Computed values

When the fragmentation of adsorbed CHNH2 into NH2 and CH adspecies on Si-terminated TiSi2(111), Strukturbericht C54 is calculated with RPBE//rev-vdW-DF2 (remark: not checked against measurements), the reaction energy with each species adsorbed separately is -0.79 eV.

When an O vacancy near the interface of amorphous HfO2 on amorphous SiO2 (0.3 Å into the amorphous HfO2 from interface 1, total charge 0, reaction: the O vacancy + H2 → 2 H on its cations) is calculated with HSE06 (remark: one path at one site in one model; the H2 is bound to the site; not checked against measurements), the E_TS − E_FS is 1.40 eV.

We ran RPBE//rev-vdW-DF2 on the reaction CHCHC* → CHC* + CH* on Al/Sc-terminated Al3Sc(111) (remark: not checked against measurements) and found that its reaction energy with each species adsorbed separately is 0.88 eV.

We ran r2SCAN-D4/SMD//B3LYP-D4 on Si–O bond cleavage in the silicon oxynitride cluster model Si(NHSiH3)(OSiH3)(OH)-OSiH3 by F⁻ in aqueous solution (microsolvated by 3 extra waters, 1 mol/L etchant, associative route) (remark: this method missed its lab check) and found that its Gibbs energy of activation at 25 °C taken as the largest increase from the reactants or any preceding minimum is 57.5 kJ/mol and its per-bond log10 TST rate (rate in s⁻¹) for 1 M etchant at T = 25 °C is 2.7.

We ran r2SCAN-D4//ωB97X-D3(BJ) on the gas-phase ion-pair formation e⁻ + GeCl3(NHMe) → GeCl2(NHMe)⁺ + Cl⁻ + e⁻ (remark: not checked against measurements) and found that its thermodynamic threshold energy at 0 K is 7.74 eV.

We ran PBEsol ΔSCF on r2SCAN geometries on a S–vacancy defect pair (SO–VSi) in alpha-quartz SiO2 (charge +2, atom: O with 3 Si at 1.77 to 1.82 Å, 1.8 Å from the defect) (remark: such values missed their lab check; an unsure alignment) and found that its O 1s core-level shift relative to the perfect crystal is 3.37 eV.

When the reaction Mg(PEt3)2* + 2 Cl* → Mg vacancy + MgCl2(PEt3)2(g) at a top Mg atom (originally bonded to 5 Cl) on MgCl2(10-14) slab (lateral cell area of 1.56 nm²) is calculated with r2SCAN+rVV10 (remark: not checked against measurements; a state may be metastable), the E_des of the etch product is 2.35 eV.

We ran PBEsol on the band of the twist of CH2 bonded to C and N (mixed with the wag of CH2 bonded to C and N; the higher in wavenumber of 2 such; 3 modes per cell) at the reacting site after the step Hf(NEtMe)4 → Hf(NEtMe)3* + NEtMe* on bare (0001)-oriented β-Si3N4 surface (lateral cell size 1.5 nm²) (remark: not checked against measurements; the product may have lower forms; rough, from few k-points) and found that its absolute IR intensity A per cell (E ∥ surface, both directions summed) is 35 km/mol.

We ran RPBE on r2SCAN+rVV10 geometries on single Cu atom on suspended 1H-MoS2 monolayer with a nearest opposite-face pair of S vacancies at 2% biaxial tension (remark: the same calculation in r2SCAN+rVV10 missed its lab check) and found that its E_bind at the most favourable binding site, free-atom reference, positive when bound is 2.28 eV, its energy at the top of the pass-through barrier, relative to the atom far from the sheet is 0.06 eV, its most favourable site energy, adatom on the perfect sheet taken as zero is -1.46 eV and its energy difference between the penetration transition state and an adatom on the pristine sheet, positive if the transition state is higher is 0.87 eV.

When the F–Hf pair (neutral atoms, isolated) (most stable electronic state found within the spin-unrestricted approach) is calculated with scalar-relativistic r2SCAN, the expectation value of S² at a separation of 0.5 Å is 0.76, the expectation value of S² at a separation of 0.6 Å is 0.76, the expectation value of S² at a separation of 0.7 Å is 0.76, the expectation value of S² at a separation of 0.8 Å is 1.76, the expectation value of S² at a separation of 0.9 Å is 3.76 and the expectation value of S² at a separation of 1 Å is 0.76.

When the reaction Hf* + 4 F* + H2(g) → HfHF3(g) + HF(g) at the added Hf atom (originally bonded to 6 F) on HfF4(100) surface with one added formula unit of HfF4 (lateral cell area of 1.52 nm²) is calculated with RPBE//r2SCAN+rVV10 (remark: r2SCAN+rVV10 missed its lab check on which materials etch), the overall reaction energy per atom removed is 1.86 eV.

When the band of the twist of NH2 bonded to Hf and Si (one mode per cell) at the reacting site after the step N-H* + HfCl4 → N-HfCl3* + HCl on NH2/H-terminated Si(100)-(2×1) (one of each per dimer, all NH2 on the same side of the dimer row) (lateral cell size 1.2 nm²) is calculated with PBEsol (remark: not checked against measurements; the product may have lower forms), the infrared band strength per cell for out-of-plane polarisation is 0.0 km/mol.

We ran r2SCAN on V_O near the a-Al2O3/a-InGaZn4O7 interface (0.2 Å from interface 2 in a-InGaZn4O7, coordinated by 1 Al, 1 In and 1 Zn) (remark: one site in one model; a lower structure may be missing; the same calculation in HSE06 missed its lab check) and found that its effective electron correlation energy, U_eff, of the defect in charge state +1 is -0.34 eV.

When an O atom (neighbours Zn at 2.02 Å (which has 4 O), Zn at 2.04 Å (4 O), In at 2.13 Å (5 O), In at 2.57 Å (6 O), In at 2.62 Å (5 O); 1.77 Å from the defect) at an O vacancy (charge +2; the missing O was bonded to 3 In and 1 Zn; nearest metals In at 2.0 Å, In at 2.2 Å, In at 2.6 Å, Zn at 2.8 Å and Zn at 2.9 Å) in In-Zn-O in the amorphous phase (In:Zn at. ratio 1:3) is calculated with r2SCAN with half a core hole (remark: such values missed their lab check; a learned potential made the glass; includes a lasting rearrangement of the glass), the change in oxygen K-edge X-ray absorption onset energy from that of the same atom without the defect is -0.81 eV and the defect-induced shift of the same atom's O K-edge absorption centroid is -0.31 eV.

When Si on Ga's site next to a vacancy of Ga in beta-Ga2O3 [C2/m] (charge -2, on the Ga site with 4 O at 1.84 to 1.87 Å) is calculated with r2SCAN (remark: such values missed their lab check, which had only other elements), the mean initial-state Ga 2p binding energy shift of 4 atoms at 2.8 Å from the defect centre, relative to the pristine crystal is -0.64 eV and the mean initial-state Ga 2p binding energy shift of 3 atoms at 3.3 Å from the defect centre, relative to the pristine crystal is -0.56 eV.

When an In atom (neighbours O at 2.15, 2.15, 2.15 and 2.31 Å; H at 2.19 Å; nearest metal Ga at 2.89 Å; 1.83 Å from the defect) at an O vacancy holding one H (charge 0; as H on metal; the missing O was bonded to 1 In, 2 Ga and 1 Zn; nearest metals In at 1.8 Å, Ga at 2.0 Å, Zn at 2.2 Å, Ga at 2.5 Å and Ga at 3.5 Å) in amorphous In-Ga-Zn-O (In:Ga:Zn = 3:2:1) is calculated with r2SCAN (remark: a learned potential made the glass; it may ionize in a larger cell; this form is never the stable one in HSE06), the s-orbital spin population in the atom's PAW sphere is 0.040 electrons, the on-site p spin magnetisation within the PAW radius is 0.030 electrons and the d contribution to the atomic spin moment inside the PAW sphere is 0.010 electrons.

We ran r2SCAN+rVV10 on monoclinic (P21/c) ZrO2 (clamped to the polar phase's (101) plane at -2% biaxial strain, in its own lowest orientation) (remark: the monoclinic phase is strongly distorted) and found that its effective coordination number of zirconium is 6.2, its mean bond length around Zr is 2.122 Å, its effective coordination number of oxygen is 3.2 and its mean bond length around O is 2.126 Å.

When an inhibitor layer of butyltrihydroxysilane (bound by Si(nBu)(OH)3 → SiC4H11O3* + ½ H2) on clean Cu(111) surface (lateral cell area: 1.48 nm²) is calculated with RPBE//r2SCAN+rVV10 (remark: r2SCAN+rVV10 missed its lab check on layers' densities and losses), the differential adsorption reaction energy per molecule, 0 → 0.7 molecules/nm² (negative = exothermic) is 0.80 eV, the differential adsorption reaction energy per molecule, 0.7 → 1.3 molecules/nm² (negative = exothermic) is 0.61 eV, the differential adsorption reaction energy per molecule, 1.3 → 2 molecules/nm² (negative = exothermic) is 0.84 eV, the differential adsorption reaction energy per molecule, 2 → 2.7 molecules/nm² (negative = exothermic) is 1.20 eV, the differential adsorption reaction energy per molecule, 2.7 → 3.4 molecules/nm² (negative = exothermic) is -0.17 eV and the differential adsorption reaction energy per molecule, 3.4 → 4 molecules/nm² (negative = exothermic) is 1.32 eV.

We ran r2SCAN+rVV10 on a shorted capacitor of wurtzite GaN (0001) between W-ended WN(0001) electrodes (8 cation planes thick, NiAs-type WN strained to fit the film, single domain, at the interface that the polarization points away from) (remark: not checked against measurements; an interface reacted) and found that its areal density of N(film)–W(electrode) contacts is 26.6 per nm², its smallest interatomic separation between film-side N and electrode-side W is 2.16 Å, its mean contact distance between the film's nitrogen and the electrode's tungsten atoms is 2.41 Å, its areal density of Ga(film)–W(electrode) contacts is 22.8 per nm², its smallest interatomic separation between film-side Ga and electrode-side W is 2.82 Å and its mean contact distance between the film's gallium and the electrode's tungsten atoms is 3.02 Å.

We ran PBEsol on HSE06 geometries on interstitial H next to interstitial O in hexagonal La2O3 [P-3m1] (charge 0, spin 1/2, about Cs symmetry, nucleus: La with 7 O at 2.29 to 2.96 Å and 1 H at 2.81 Å, 4.1 Å from the atom with the most spin) (remark: this charge is never the stable one) and found that its integrated spin magnetization in the atom's Voronoi volume is 0.023 electrons.

When cyclo[C(CH2CH3)(SiH3)CHCHCHCH]* → cyclo[C(CH2CH3)(SiH2)CHCHCHCH]* + H* on δ-Ni2Si(100) with Ni termination, lattice axes ordered b < a < c is calculated with harmonic transition-state theory on optB88-vdW//rev-vdW-DF2 (remark: the same calculation in rev-vdW-DF2 missed its lab check on barriers; it probably has a faster way to split), the 200 °C forward rate constant, log10(k/s⁻¹) is 13.0, the 300 °C forward rate constant, log10(k/s⁻¹) is 13.1, the 400 °C forward rate constant, log10(k/s⁻¹) is 13.1, the log10 of the reverse rate coefficient in s⁻¹ per surface site at 300 °C, for unit coverages of the reacting species is 12.3 and the log10 of the reactive sticking probability at 300 °C is 0.0.

When an O atom (neighbours Ga at 1.88 Å (which has 4 O), In at 2.10 Å (5 O), In at 2.11 Å (4 O); 2.62 Å from the defect) at an O vacancy (charge 0; the missing O was bonded to 4 In; nearest metals In at 1.7 Å, In at 1.9 Å, In at 2.4 Å, In at 2.7 Å and In at 3.5 Å) in amorphous In-Ga-Zn-O (In:Ga:Zn = 4:1:1) is calculated with LAK ΔSCF on r2SCAN geometries (remark: not checked against measurements; a learned potential made the glass), the O 1s binding energy relative to the average for oxygen in the defect-free film is 0.46 eV.

We ran r2SCAN-D4//ωB97X-D3(BJ) on gaseous NiO (name: nickel monoxide) (remark: not checked against measurements) and found that its vertical first electron affinity is 1.45 eV.

When an O atom (of a hydroxyl; neighbours Zn at 2.01 Å (which has 5 O), In at 2.25 Å (4 O); H at 0.981 Å; 0.98 Å from the defect) at interstitial H (charge -1; as a hydroxyl; nearest metals Zn at 2.4 Å, Zn at 2.4 Å, Zn at 2.6 Å, In at 2.9 Å and In at 3.0 Å) in amorphous In-Ga-Zn-O (In:Ga:Zn = 2:1:2) is calculated with LAK ΔSCF on r2SCAN geometries (remark: a learned potential made the glass; it may ionize in a larger cell; metals trap two of the electrons, and in HSE06 such forms are almost never as stable as charge +1; includes a lasting rearrangement of the glass; without the cell's charged background, about 0.2 eV higher per unit of positive charge), the O 1s binding energy relative to the average for oxygen in the defect-free film is 0.09 eV.

We ran PBEsol ΔSCF on HSE06 geometries on an O atom (bonded to 1 H at 0.97 Å and 1 Ge at 1.73 Å with an angle of 111°; 5.2 Å into the amorphous GeO2 from the interface) in a stack of GeO2 on Ge(111) (remark: atoms' shifts narrowly missed their lab check; one small model of the interface) and found that its O 1s core-level shift with respect to the mean binding energy in the a-GeO2 interior is 0.26 eV, its ΔE_B(O 1s, initial state) relative to the amorphous GeO2 interior mean is -0.41 eV and its final-state contribution to the O 1s core-level shift relative to the mean line inside the amorphous GeO2 is 0.67 eV.

We ran r2SCAN ΔSCF on an O atom (neighbours Ga at 1.83 Å (which has 4 O), Zn at 1.96 Å (4 O), In at 2.06 Å (5 O)) in low-density a-InGaZnO4 (ρ = 5.53 g/cm³) (pristine structure from quench run 4) (remark: not checked against measurements; a learned potential made the glass) and found that its O 1s binding energy relative to the average for oxygen in the defect-free film is -0.23 eV.

We ran r2SCAN+rVV10 on a coherent epitaxial Os film on Cu(110) (remark: this method missed its lab check on wetting) and found that its differential formation energy per atom of monolayer 3 (reference: unstrained bulk metal) is 1.02 eV.

We ran r2SCAN on a C–H defect pair (C_i–H_i) in diamond (C) (charge -1, Cs symmetry, atom: the defect's H, with 1 C as neighbours) and found that its on-site IFC along the stiffest principal axis (rest of the lattice fixed) is 50.3 eV/Å², its intermediate principal value of the onsite force-constant tensor Φ_ii (all other atoms clamped) is 11.4 eV/Å², its self-force constant along the softest principal axis with the rest of the lattice frozen is 10.4 eV/Å² and its E_ZP(H) − E_ZP(D) in the harmonic approximation is 127 meV.

When an O-vacancy center plus extra H in the near-interface region of the HfO2/Si(001) structure (0.3 Å into the amorphous HfO2 from interface 1, the upper (001) face of Si against HfO2) is calculated with HSE06 (remark: one site in one model; the passivant doesn't stay bonded at the defect; its depth differs with its charge), the spin-only total magnetic moment of the supercell, charge state +1 is 0.00 μ_B, the distance from the H atom to its nearest bonded neighbor, O, in the +1 charge state is 0.962 Å and the IAO partial charge on H (charge state +1) is 0.38 e.

We ran r2SCAN+rVV10//rev-vdW-DF2 on the reaction C2H5* → CH3CH* + H* on Mo/N-terminated β-Mo2N(001) (remark: not checked against measurements) and found that its reaction energy with each species adsorbed separately is -0.02 eV.

We ran optB88-vdW//r2SCAN+rVV10 on MoO2Br2 adsorbed on a full inhibitor layer of acetylacetone (enol) (bound by Hacac → C5H7O2* + ½ H2; 3.3 per nm²) on clean Mo(110) surface (lateral cell area: 1.54 nm²) (remark: not checked against measurements; it binds more strongly between the inhibitors; the adsorbed precursor is ionized, so this holds only at about one per cell) and found that its molecular adsorption energy (negative if bound) is -0.88 eV.

When the reaction O-H* + Hf(MeCp)2Me2 → O-Hf(MeCp)2Me* + CH4 (Hf(MeCp)2Me2 = dimethylbis(methylcyclopentadienyl)hafnium) on a-TiO2 with an OH site density of 4.1 sites/nm² (in-plane cell area 1.46 nm², pressure of the gas 10 Pa) is calculated with transition-state theory on rev-vdW-DF2//r2SCAN+rVV10 (remark: this method missed its lab check on sticking probabilities; one patch of a glass that a learned potential made), the Arrhenius activation energy of the surface reaction starting from the adsorbed state at 250 °C is 0.20 eV, the decadic logarithm of the rate coefficient in s⁻¹ for reaction out of the adsorbed state at 250 °C is 9.9, the log10 of the reverse rate constant in s⁻¹ at 250 °C is -9.5 and the log10 γ (γ = reaction probability per collision) at 250 °C is -0.1.